wurtzite aluminum nitride, C–vacancy complex (C(N)–V(N)), charge +3, Cs symmetry, atom: the defect's C, with 4 Al as neighbours
functional: RPBE at r2SCAN's lattice
Einstein wavenumber ν̃_E in the stiffest direction with the remaining atoms held fixed: 779 cm⁻¹

carbon (space group Fd-3m, cubic), N–Sn complex (N(C)–Sn(C)), charge 0, Cs symmetry, atom: the defect's N, with 2 C and 1 Sn as neighbours
functional: PBEsol at r2SCAN's lattice
Einstein wavenumber ν̃_E in the stiffest direction with the remaining atoms held fixed: 1036 cm⁻¹

hexagonal gallium nitride, B–vacancy complex (B(Ga)–V(Ga)), charge -1, C1 symmetry, atom: the defect's B, with 4 N as neighbours
functional: r²SCAN
Einstein wavenumber ν̃_E in the stiffest direction with the remaining atoms held fixed: 686 cm⁻¹
single-atom vibrational frequency along the axis of intermediate stiffness with all other atoms frozen: 628 cm⁻¹
lowest principal Einstein frequency of the atom with the rest of the lattice held fixed: 586 cm⁻¹

4H-silicon carbide, P–Ti complex (P(Si)–Ti(Si)), 4H polytype, charge 0, C1 symmetry, atom: the defect's P, with 4 C as neighbours
functional: r²SCAN
Einstein wavenumber ν̃_E in the stiffest direction with the remaining atoms held fixed: 536 cm⁻¹
single-atom vibrational frequency along the axis of intermediate stiffness with all other atoms frozen: 503 cm⁻¹
lowest principal Einstein frequency of the atom with the rest of the lattice held fixed: 498 cm⁻¹